DFT results

compound; case; theory; remark; result
reaction Al(Me-amd)Cl* → Al(Me-amd)* + Cl* on Al-terminated Ni2Al3(10-11); Me-amd: N,N'-dimethylacetamidinate; RPBE//rev-vdW-DF2; -; Ea from the adsorbed reactant 0.83 eV
Si vacancy with added 2 H near the interface of nitrided SiO2 on 4H-SiC(11-20); site 2.2 Å into 4H-SiC from slab interface 1; hybrid DFT (HSE06); "one site in one model; the passivant doesn't stay bonded at the defect; the defect moves or rebonds away from this site; its rebonding leaves an atom further out short of a bond; its depth differs with its charge"; total spin magnetization in charge state +4 0.00 μ_B
amorphous In-Zn mixed oxide with a molar In-to-Zn ratio of 1:3; "O atom (bonded to 4 Zn; 3.17 Å from the defect) at an O vacancy holding one H (charge +1; as H on metal; the missing O was bonded to 1 In and 3 Zn; nearest metals Zn at 1.8 Å, In at 2.1 Å, Zn at 2.5 Å, Zn at 2.6 Å and Zn at 2.9 Å)"; LAK on r²SCAN geometries; "such values missed their lab check; a learned potential made the glass"; ¹⁷O quadrupolar coupling constant C_Q -1.93 MHz
reaction of Pt(CH2CHCH2)2 with HI to form Pt(CH2CHCH2)I and CH3CHCH2 in the gas phase; -; ωB97X-D3(BJ); -; "TS entropy at 298 K and 1 bar relative to separated reactants (singlet pathway, step 1 of 2) -138.4 J/(mol K); change in zero-point energy from the free reactants to the transition state of step 1 of 2 on the singlet surface 3.6 kJ/mol"